Computed values

Formula & Space group & Case & Method & Remark & Result \\
\hline
ScIn(AsO4)2 & I-4m2 & (101) face, terminated by In over 2 O, from the bulk band edges & r2SCAN & - & electron affinity (EA) 3.57 eV \\
ZnHgS$_2$ & Pmn2$_1$ & zinc vacancy defect, at the defect's most favorable μ limit & r²SCAN with HSE06 band edges & - & defect formation energy at mid-gap 1.29 eV \\
2H-GaS & - & fluorine substitutional on sulfur & r²SCAN+rVV10 with HSE06 band edges & - & E$_{ZPL}$ (hole capture, initial charge 0) 1.21 eV; Franck–Condon shift for hole capture at charge 0 0.60 eV; mean phonon energy ħω for hole capture at q = 0 24 meV; S (Huang–Rhys, lower bound) for h⁺ capture at q = 0 24.6; crossing-point barrier for nonradiative multiphonon hole capture by the center in charge state 0 0.16 eV; luminescence band maximum for radiative capture of a hole by the defect with charge 0 0.62 eV \\
garnet Al$_5$Y$_3$O$_{12}$ & Ia$\bar{3}$d & interstitial boron (B$_\text{i}$) diffusion, q=+3 & HSE06 & - & three-dimensional migration energy 1.25 eV \\
GaZnON & Pca2$_1$ & (010) facet, ZnO termination above GaN & r2SCAN & - & E$_{surf}$ 1.09 J m-2 \\
CrInF$_6$ & R$\bar{3}$ & (11$\bar{2}$0) facet, F termination above F and F, from the bulk band edges & r²SCAN+U & - & electron affinity (EA) 5.64 eV \\
K$_3$Os(SO$_2$)(CN)$_4$·H$_2$O & P$\bar{1}$ & (100) facet, a half-occupied layer of K termination above H, from the bulk band edges & r²SCAN+rVV10 & - & electron affinity (EA) 1.96 eV \\
CuAu-I ordered GaInAs$_2$ & P$\bar{4}$m2 & zinc–vacancy defect pair (Zn$_\text{Ga}$–Vac$_\text{Ga}$), alloy in an ordered configuration & HSE06 & Zn_Ga–v_Ga(-1) can rearrange into a lower defect; Zn_Ga–v_Ga can rearrange into a lower defect; v_Ga can rearrange into a lower defect & binding energy of the complex ((Zn$_\text{Ga}$–Vac$_\text{Ga}$) (q = -1) from Zn$_\text{Ga}$ (q = -1) + Vac$_\text{Ga}$ (q = -1) + h⁺, positive means attraction) 0.05 eV \\